DFT (PBEsol) run on O4 Pt1 Sn1 [No. 109] (remark: doubtful) finished: mean electronic relative permittivity = 7.589, long-wavelength refractive index (mean over directions) = 2.755
PET-OMat-S (machine-learned potential) run on Fe1 Hg1 Pt2 [No. 123] finished: volume = 16.2 Å³/atom
r2SCAN meta-GGA run on Co1 Cu4 Ni1 [No. 123] finished: density of states within about 0.2 eV of the Fermi level = 0.557 states/eV per atom, spin polarisation near the Fermi level = -19.98 %, largest spin moment on one atom = 1.919 μB
HSE06 hybrid DFT run on Pt1 Ru1 [No. 166] finished: calculated band gap = 0.00 eV